Within r²SCAN, Ti replacing Mo at the (112)[1-10] STGB in C11b MoSi2 (most stable site, one solute atom per 0.82 nm²) is found to have a solute-to-nearest-Si distance for the Ti solute of 2.57 Å, a solute-to-nearest-Mo distance for the Ti solute of 3.39 Å, a Bader charge of the titanium solute of 1.31 e, a local magnetic moment of the Ti solute from Hirshfeld analysis of 0.00 μ_B and a Voronoi cell volume of the Ti solute of 15.6 Å3.